DFT results

Formula & System & Functional & Remark & log₁₀[p$_{gas}$(25 °C)/bar] & log₁₀[p$_{gas}$(100 °C)/bar] & log₁₀[p$_{gas}$(400 °C)/bar] \\
\hline
single N atom inserted into amorphous Ru$_{80}$P$_{20}$ & gas-phase N$_{2}$ in equilibrium with the half-filled most stable site, ideal-gas approximation, mean over simulation cells & r2SCAN meta-GGA & not checked against measurements; a learned potential made the glass & 23.5 & 20.6 & 15.5 \\
an extra O atom in amorphous W64B20N16 & mean over cells, most stable site half filled in equilibrium with ideal triplet O2 gas & RPBE on rescaled r²SCAN geometries & not checked against measurements; a most stable site has a host atom moved to another place, and a lower one may have been missed; a learned potential made the glass & -60.5 & -46.4 & -21.5 \\
single F atom inserted into amorphous W$_{2}$C & gas-phase F$_{2}$ in equilibrium with the half-filled most stable site, ideal-gas approximation, mean over simulation cells & RPBE on rescaled r²SCAN geometries & not checked against measurements; the glass itself settled at a site, which makes this unsure; a most stable site has a host atom moved to another place, and a lower one may have been missed; the search's rougher settings may have chosen the wrong site or path; a learned potential made the glass & -39.2 & -29.6 & -12.7 \\
an extra Cl atom in amorphous Al60Ti40 & mean over cells, most stable site half filled in equilibrium with ideal Cl2 gas & RPBE on rescaled r²SCAN geometries & not checked against measurements; a site's energy may be too low, if the glass itself settled; a most stable site has a host atom moved to another place, and a lower one may have been missed; the glass itself settled at a site, which makes this unsure; a learned potential made the glass & 2.3 & 3.7 & 6.0 \\
single Cl atom inserted into amorphous Ti$_{35}$Al$_{15}$N$_{50}$ & gas-phase Cl$_{2}$ in equilibrium with the half-filled most stable site, ideal-gas approximation, mean over simulation cells & PBEsol on rescaled r²SCAN geometries & not checked against measurements; the glass itself settled at a site, which makes this unsure; a cell of the glass isn't fully settled; a most stable site has a host atom moved to another place, and a lower one may have been missed; a site's energy may be too low, if the glass itself settled; a learned potential made the glass & -56.5 & -43.3 & -20.0 \\
single Cl atom inserted into amorphous Ta$_{50}$Si$_{20}$N$_{30}$ & gas-phase Cl$_{2}$ in equilibrium with the half-filled most stable site, ideal-gas approximation, mean over simulation cells & RPBE on rescaled r²SCAN geometries & not checked against measurements; a site's energy may be too low, if the glass itself settled; a most stable site has a host atom moved to another place, and a lower one may have been missed; the glass itself settled at a site, which makes this unsure; a learned potential made the glass & 25.8 & 22.5 & 16.5 \\
single Ar atom inserted into amorphous TiSi & mean over cells, most stable site half filled in equilibrium with ideal Ar gas & r2SCAN meta-GGA & not checked against measurements; a site's energy may be too low, if the glass itself settled; a most stable site has a host atom moved to another place, and a lower one may have been missed; a learned potential made the glass & 77.8 & 63.5 & 38.1 \\